BaS₃ (barium trisulfide) (space group Aea2), (100)-oriented surface, 10.3 Å film
functional: PBEsol+D3
surface energy γ: 0.48 J/m2

MoPt₄ (space group I4/m), (100)-oriented surface, 9.3 Å film
functional: HISS
remark: doubtful: it includes the strain energy of another functional's geometry
surface energy γ: 2.81 J/m2

Hf2Ni2GaBi (space group I-42d), (100) surface, 8.5 Å film
functional: PET-OMat-S (machine-learned potential)
surface energy γ: 1.55 J/m2

Sc2Cu2Sn (space group P4/mbm), (101) surface, 9.3 Å film
functional: HSE06
remark: doubtful: it includes the strain energy of another functional's geometry
surface energy γ: 1.46 J/m2

AlB2-type uranium diboride, (101̄1)-oriented surface, 11.0 Å film
functional: r2SCAN
surface energy γ: 2.67 J/m2

Pd₂In₃ (space group P4/mbm), (100)-oriented surface, 7.3 Å film
functional: HSE06
remark: doubtful: it includes the strain energy of another functional's geometry
surface energy γ: 0.96 J/m2

PtPdTe₂Se₂ (space group Pc), (010)-oriented surface, 13.0 Å film
functional: PBEsol
surface energy γ: 0.42 J/m2

W4Mo5 (space group I4/mmm), (110) surface, 13.3 Å film
functional: HSE06
remark: doubtful: it includes the strain energy of another functional's geometry
surface energy γ: 3.44 J/m2